{"formula": "strontium calcium titanium oxide (SrCa3Ti4O12)", "sg": "Pm, No. 6", "xc": "r2SCAN", "mean on site force constant (Sr) [N/m]": 146, "mean on site force constant (Ca) [N/m]": 104, "mean on site force constant (Ti) [N/m]": 323, "mean on site force constant (O) [N/m]": 184}
{"formula": "SrHf4(AsO4)6", "sg": "R-3, No. 148", "xc": "r2SCAN", "mean on site force constant (Sr) [N/m]": 80, "mean on site force constant (Hf) [N/m]": 398, "mean on site force constant (As) [N/m]": 823, "mean on site force constant (O) [N/m]": 286}
{"formula": "rubidium cobalt selenide (Rb2CoSe2)", "sg": "Ibam, No. 72", "xc": "r²SCAN+rVV10", "mean on site force constant (Rb) [N/m]": 31, "mean on site force constant (Co) [N/m]": 109, "mean on site force constant (Se) [N/m]": 83}
{"formula": "La-Fe-Al compound LaFe4Al8", "sg": "I4/mmm, No. 139", "xc": "r2SCAN", "mean on site force constant (La) [N/m]": 151, "mean on site force constant (Fe) [N/m]": 148, "mean on site force constant (Al) [N/m]": 118}
{"formula": "chromium titanium fluoride (CrTiF6)", "sg": "P-1, No. 2", "xc": "r²SCAN+U", "mean on site force constant (Cr) [N/m]": 435, "mean on site force constant (Ti) [N/m]": 346, "mean on site force constant (F) [N/m]": 134}
{"formula": "Cs2RbAs2Cl9", "sg": "P-3m1, No. 164", "xc": "r²SCAN+rVV10", "mean on site force constant (Cs) [N/m]": 29, "mean on site force constant (Rb) [N/m]": 13, "mean on site force constant (As) [N/m]": 144, "mean on site force constant (Cl) [N/m]": 52}
{"formula": "SrZnAsF", "sg": "P4/nmm, No. 129", "xc": "r2SCAN", "mean on site force constant (Sr) [N/m]": 95, "mean on site force constant (Zn) [N/m]": 74, "mean on site force constant (As) [N/m]": 113, "mean on site force constant (F) [N/m]": 74}
{"formula": "lanthanum scandium vanadium sulfide (La2ScVS6)", "sg": "P2_1/c, No. 14", "xc": "r2SCAN", "mean on site force constant (La) [N/m]": 104, "mean on site force constant (Sc) [N/m]": 133, "mean on site force constant (V) [N/m]": 141, "mean on site force constant (S) [N/m]": 106}
{"formula": "Sb2AsSe2", "sg": "C2/m, No. 12", "xc": "r²SCAN+rVV10", "mean on site force constant (Sb) [N/m]": 104, "mean on site force constant (As) [N/m]": 128, "mean on site force constant (Se) [N/m]": 90}
{"formula": "zinc orthoarsenite (Zn3As2O6)", "sg": "Pbam, No. 55", "xc": "r2SCAN", "mean on site force constant (Zn) [N/m]": 180, "mean on site force constant (As) [N/m]": 418, "mean on site force constant (O) [N/m]": 236}
{"formula": "CaPO3", "sg": "P21/c", "xc": "r2SCAN", "mean on site force constant (Ca) [N/m]": 128, "mean on site force constant (P) [N/m]": 924, "mean on site force constant (O) [N/m]": 316}
{"formula": "PaCl4", "sg": "I41/amd", "xc": "r²SCAN+rVV10", "mean on site force constant (Pa) [N/m]": 196, "mean on site force constant (Cl) [N/m]": 76}
{"formula": "Mn2CrGeS6", "sg": "R3, No. 146", "xc": "r2SCAN", "mean on site force constant (Mn) [N/m]": 126, "mean on site force constant (Cr) [N/m]": 160, "mean on site force constant (Ge) [N/m]": 85, "mean on site force constant (S) [N/m]": 108}
{"formula": "Ca2La3Sb3O14", "sg": "R-3m, No. 166", "xc": "r2SCAN", "mean on site force constant (Ca) [N/m]": 146, "mean on site force constant (La) [N/m]": 198, "mean on site force constant (Sb) [N/m]": 549, "mean on site force constant (O) [N/m]": 193}
{"formula": "Y3MnAlS7", "sg": "P63", "xc": "r2SCAN", "mean on site force constant (Y) [N/m]": 113, "mean on site force constant (Mn) [N/m]": 84, "mean on site force constant (Al) [N/m]": 218, "mean on site force constant (S) [N/m]": 123}
{"formula": "Ca-Co-Ga compound CaCo2Ga3", "sg": "Cmcm, No. 63", "xc": "r2SCAN", "mean on site force constant (Ca) [N/m]": 58, "mean on site force constant (Co) [N/m]": 141, "mean on site force constant (Ga) [N/m]": 124}
{"formula": "AlSiAsSe", "sg": "P3m1, No. 156", "xc": "r²SCAN+rVV10", "mean on site force constant (Al) [N/m]": 171, "mean on site force constant (Si) [N/m]": 203, "mean on site force constant (As) [N/m]": 161, "mean on site force constant (Se) [N/m]": 143}
{"formula": "Na3Tl3GeI8", "sg": "R-3m, No. 166", "xc": "r²SCAN+rVV10", "mean on site force constant (Na) [N/m]": 24, "mean on site force constant (Tl) [N/m]": 25, "mean on site force constant (Ge) [N/m]": 42, "mean on site force constant (I) [N/m]": 33}
{"formula": "Co20Al3B6", "sg": "Fm-3m", "xc": "r2SCAN", "mean on site force constant (Co) [N/m]": 199, "mean on site force constant (Al) [N/m]": 130, "mean on site force constant (B) [N/m]": 171}
{"formula": "silver iron vanadium oxide (Ag3FeV2O8)", "sg": "C2/c, No. 15", "xc": "r²SCAN+U", "mean on site force constant (Ag) [N/m]": 49, "mean on site force constant (Fe) [N/m]": 207, "mean on site force constant (V) [N/m]": 701, "mean on site force constant (O) [N/m]": 214}
{"formula": "lanthanum oxyorthosilicate (La2SiO5)", "sg": "C2/c, No. 15", "xc": "r2SCAN", "mean on site force constant (La) [N/m]": 202, "mean on site force constant (Si) [N/m]": 705, "mean on site force constant (O) [N/m]": 226}
{"formula": "cesium manganese fluoride (Cs2MnF5)", "sg": "P4/mmm, No. 123", "xc": "r²SCAN+U", "mean on site force constant (Cs) [N/m]": 34, "mean on site force constant (Mn) [N/m]": 413, "mean on site force constant (F) [N/m]": 98}
{"formula": "Fe2Ni", "sg": "Cmcm", "xc": "r2SCAN", "mean on site force constant (Fe) [N/m]": 168, "mean on site force constant (Ni) [N/m]": 140}
{"formula": "CuV(PO4)2", "sg": "P2_1/m, No. 11", "xc": "r2SCAN", "mean on site force constant (Cu) [N/m]": 207, "mean on site force constant (V) [N/m]": 396, "mean on site force constant (P) [N/m]": 937, "mean on site force constant (O) [N/m]": 345}
{"formula": "Ca3Se2S", "sg": "Immm, No. 71", "xc": "r²SCAN+rVV10", "mean on site force constant (Ca) [N/m]": 85, "mean on site force constant (Se) [N/m]": 94, "mean on site force constant (S) [N/m]": 84}
{"formula": "hafnium zirconium carbide (HfZr3C4)", "sg": "Pm-3m, No. 221", "xc": "r2SCAN", "mean on site force constant (Hf) [N/m]": 265, "mean on site force constant (Zr) [N/m]": 283, "mean on site force constant (C) [N/m]": 207}
{"formula": "Pb8MnSi6O21", "sg": "R-3c", "xc": "r²SCAN+U", "mean on site force constant (Pb) [N/m]": 120, "mean on site force constant (Mn) [N/m]": 131, "mean on site force constant (Si) [N/m]": 703, "mean on site force constant (O) [N/m]": 266}
{"formula": "aluminum tin sulfide (Al4SnS7)", "sg": "Pmn2_1, No. 31", "xc": "r2SCAN", "mean on site force constant (Al) [N/m]": 209, "mean on site force constant (Sn) [N/m]": 78, "mean on site force constant (S) [N/m]": 154}
{"formula": "TaO2I", "sg": "Cmcm, No. 63", "xc": "r²SCAN+rVV10", "mean on site force constant (Ta) [N/m]": 422, "mean on site force constant (O) [N/m]": 245, "mean on site force constant (I) [N/m]": 80}
{"formula": "AgInTeSe", "sg": "R3m, No. 160", "xc": "r²SCAN+rVV10", "mean on site force constant (Ag) [N/m]": 71, "mean on site force constant (In) [N/m]": 91, "mean on site force constant (Te) [N/m]": 127, "mean on site force constant (Se) [N/m]": 78}
{"formula": "β-tungsten monoboride", "sg": "Cmcm, No. 63", "xc": "r2SCAN", "mean on site force constant (W) [N/m]": 295, "mean on site force constant (B) [N/m]": 215}
{"formula": "BiCdS2Br", "sg": "C2/m, No. 12", "xc": "r2SCAN", "mean on site force constant (Bi) [N/m]": 105, "mean on site force constant (Cd) [N/m]": 68, "mean on site force constant (S) [N/m]": 102, "mean on site force constant (Br) [N/m]": 46}